Simulation summary

PBE0-D3(BJ) gives gaseous [Mo(NH2)5]2 (remark: a ground state's spin is unsure) a shortest Mo-N distance (centre to ligand) of 1.967 Å, a longest Mo-N distance (centre to ligand) of 2.197 Å, an intrinsic atomic orbital charge on the central Mo of 1.59 e, a Bader charge on the central Mo of 2.43 e and a distance between the two central atoms of 3.566 Å.